Simulation summary

| crystal | system | theory | remark | result |
|---|---|---|---|---|
| hydroxyl-terminated wurtzite ZnO(0001) with bridging OH at a surface density of 5.6 nm⁻² | In atom (in C4H12InN2; bonded to 2 N, and to 2 O of the surface) of the adsorbed product of the step O-H* + In(NMe2)3 → O-In(NMe2)2* + HNMe2, coverage = 0.92/nm2 | r2SCAN ΔSCF on r2SCAN+rVV10 geometries | not checked against measurements; the slab has an unscreened polarization field; the product may have lower forms | core-level In 3d5/2 binding-energy shift (relative to In bonded to 3 N in gaseous In(NMe2)3) -3.13 eV; initial-state part of the In 3d5/2 shift (relative to In bonded to 3 N in gaseous In(NMe2)3) -2.21 eV; final-state (screening) part of the In 3d5/2 shift (relative to In bonded to 3 N in gaseous In(NMe2)3) -0.92 eV |
| C-type (bixbyite) In2O3(111) without adsorbates | surface In atom (bonded to 5 O, and to Cl of the adsorbate; 1.0 Å below the adsorbate-free surface's top heavy atom; one of 2 alike) beside reacted TaCl5 (split into Cl4Ta (on In and O) and Cl (on In)), coverage = 0.56/nm2 | HSE06 ΔSCF on r2SCAN+rVV10 geometries | its lab check passed, but had no case like this; other products may be lower | XPS chemical shift of In 3d5/2 from the substrate component 0.09 eV |